First-principles data

DFT (r2SCAN) predicts that Al4CuPd5 [P4/mmm] has a cell volume per atom of 14 Å³/atom.
DFT (r2SCAN) predicts that InPt4Ho [F-43m] has a cell volume per atom of 18 Å³/atom.
DFT (r2SCAN) predicts that HfTaP3O12 [R3c] has a cell volume per atom of 15 Å³/atom.
DFT (r2SCAN) predicts that YCuIn5 [P4/mmm] has a cell volume per atom of 23 Å³/atom.
DFT (r2SCAN) predicts that AgRuY2 [P4/mmm] has a cell volume per atom of 21 Å³/atom.
DFT (r2SCAN) gives La2MnInS5 [Cmc21] a cell volume per atom of 23 Å³/atom.
r2SCAN+rVV10 predicts that C14H13Cl2NO2S [P-1] has a cell volume per atom of 10 Å³/atom.
DFT (r2SCAN) gives Mn3Sc2 [Cmce] a cell volume per atom of 18 Å³/atom.
r2SCAN+U predicts that UK2Br4F2 [C2/m] has a cell volume per atom of 30 Å³/atom.
r2SCAN+U+rVV10 gives FeMgCl5 [C2/c] a cell volume per atom of 26 Å³/atom.
DFT (r2SCAN) predicts that AlTeO3F [P21/c] has a cell volume per atom of 12 Å³/atom.
DFT (r2SCAN) predicts that Li3Cr2PaSe6 [C2/m] has a cell volume per atom of 21 Å³/atom.